Computed values

We ran r2SCAN on Na₃AgCd₂Bi₂O (Immm, orthorhombic) and found that its shear elastic modulus is 18 GPa and its Young's modulus is 46 GPa. When Li₄AsN₃ (Ibca, orthorhombic) is calculated with r2SCAN, the shear elastic modulus is 79 GPa and the Young's modulus is 186 GPa. We ran r2SCAN on Ni2CoS6 (P-3) and found that its magnetic moment per atom is 0.00 μ_B/atom. When Ag2W6O19 (Cmc21) is calculated with HSE06, the V/N is 13.7 Å^3/atom. We ran r²SCAN+rVV10 on Zn₃Fe₂In₄Te₁₂ (I4̄2m, tetragonal) and found that its density is 5.69 g/cm3, its energy relative to competing phases is 44 meV per atom and its cohesive energy of the solid is 2.99 eV atom⁻¹. When BaZnAs2O5 (P3221) is calculated with r2SCAN, the density is 5.09 g/cm3 and the cohesive energy of the solid is 4.51 eV atom⁻¹. When ZnGaAsPo (P3m1) is calculated with r2SCAN, the V/N is 26.9 Å^3/atom. When Zr₄Mo₃Mn₅ (P6̄m2, hexagonal) is calculated with r2SCAN, the magnetic moment per atom is 0.00 μ_B/atom. We ran r2SCAN on Pd₂Pt₂In (C2/c, monoclinic) and found that its magnetic moment per atom is 0.00 μ_B/atom. When the (11-20) surface of GaSn2Sb (P3m1) is calculated with r²SCAN+rVV10, the VBM depth below vacuum is 4.56 eV. We ran r²SCAN+DMFT at 600 K with a fixed double counting, paramagnetic on Ti3Mo (R-3m) (double counting: fixed, bands: r2scan, kelvin: 600) and found that its band gap of the paramagnetic state from DMFT is 0.0 eV, its m*/m_DFT from DMFT is 1.26, its largest long-lived local moment along one axis in paramagnetic DMFT is 0.42 Bohr magnetons and its largest DMFT instantaneous local moment m_inst along the spin quantisation axis is 1.74 Bohr magnetons. We ran r²SCAN+U on Fe₃AsO₆ (Cm, monoclinic) and found that its magnetization allowing for noncollinear spins is 0.00 T and its net magnetization per magnetic atom after relaxation of the spin directions is 0.00 Bohr magnetons. When Cr₅Te₆ (P3̄1m, trigonal) is calculated with r2SCAN, the magnetic moment per atom is 1.64 μ_B/atom. We ran r²SCAN+rVV10 on Ga₂GeSb (Amm2, orthorhombic) and found that its density is 5.69 g/cm3, its energy relative to competing phases is 56 meV per atom, its cohesive energy of the solid is 3.28 eV atom⁻¹ and its electronic density of states at the Fermi level N(E_F) is 0.13 per eV per atom. We ran r²SCAN+U on LiMnRhO₄ (P3₁21, trigonal) and found that its E_form is -1.74 eV atom⁻¹. We ran r2SCAN on GdBiO₃ (Cc, monoclinic) (remark: the magnetic order is undecided) and found that its maximum atomic magnetic moment μ_max is 6.88 Bohr magnetons, its μ_0M_s is 0.34 T and its FM stabilisation energy against the most favourable competing order is -2 meV per magnetic atom.